Computed values

[DFT-r2SCAN] Ni2O4Ti in Fd-3m, (210) slab (remark: may be polar): specific surface energy = 1.67 J m-2
[DFT-r2SCAN] AgIn2Mg in P4/mmm: mean atomic volume = 21.4 Å³/atom
[r²SCAN, static, by perturbation theory] MgHgSi2As4 in I-4: max. static d_eff (all polarizations parallel) = 149.43 pm/V, powder average of the second-order non-linear coefficient d at zero frequency = 109.37 pm/V
[DFT-r2SCAN] Co4Ga3Ta in I4/mmm, (001) slab: specific surface energy = 2.33 J m-2
[DFT-PBEsol] CaHgO2 in R-3m, compare: mixture: band gap calculated with the PBEsol functional = 2.40 eV
[DFT-r2SCAN] CaO6SnTi2 in Pmc21: mean atomic volume = 11.9 Å³/atom
[r²SCAN+rVV10] BaCaHf2O6 in I4mm: net magnetization = 0.00 Bohr magnetons per atom
[r²SCAN with independent particles and HSE06's gap, at long wavelengths] O4PbSr2 in Cmce, gap: HSE06, wavelength: 589, thickness: 500: index of refraction n(λ → ∞) at the independent-particle level = 2.014, independent-particle birefringence Δn in the long-wavelength limit = 0.052
[DFT-r2SCAN] Pr12Ni6Zn in Im-3, (111) surface, no spin: WF = 3.01 eV
[r²SCAN+rVV10] Y2Sn3Sb in Amm2: E_f = -0.76 eV/atom
[HSE06, with r²SCAN's spin-orbit correction] PbS3 in P21/m: computed photodiode band gap = 1.18 eV
[DFT-r2SCAN] AlCo6Fe5 in P-3m1: E_f = -0.28 eV/atom